InGaZnO4 in the amorphous phase, O atom (bonded to 4 Zn; to 1 Ga and 2 Zn without the defect; 3.58 Å from the defect) at an O vacancy (charge 0; the missing O was bonded to 2 Ga and 1 Zn; nearest metals Ga at 2.3 Å, Zn at 2.7 Å, Ga at 3.1 Å, Ga at 3.2 Å and Zn at 3.5 Å) / r²SCAN (remark: not checked against measurements; a learned potential made the glass; includes a lasting rearrangement of the glass; with the core hole its sign may differ) / initial-state O 1s core-level binding energy shift relative to the O average in the defect-free film: -0.05 eV / initial-state oxygen 1s core-electron binding energy minus that of the same atom without the defect: -0.43 eV